First-principles data

HSE run on AcPmS3 [Pnma, orthorhombic] (remark: 4f levels left out) finished: calculated band gap = 1.83 eV
HSE run on PtYbH4 [Cmcm, orthorhombic] finished: calculated band gap = 0.00 eV
HSE run on Li3Pa3USe8 [R-3m] finished: calculated band gap = 0.00 eV
HSE run on EuCl2F [C2/c] finished: calculated band gap = 1.93 eV
HSE run on InSn2Bi [P4/mmm] finished: calculated band gap = 0.00 eV
HSE run on rhombohedral C3S [R3m, rhombohedral] finished: calculated band gap = 4.88 eV
HSE run on Nb2SeS3 [P3m1] finished: calculated band gap = 0.00 eV
HSE run on CoSnF6·6H2O [P-1, triclinic] finished: calculated band gap = 4.16 eV